First-principles data

When Al3Ga3Ni2Pt2 (Pm, no. 6) (-1.5% (001) biaxial strain) is calculated with PBE, the longest distance from Ni to its first shell of neighbours is 2.898 Å and the strain normal to the (001) plane is 1.328 %. When ScIn2GaO6 (P-6m2) is calculated with rVV10, the electron effective mass is 0.22 electron masses.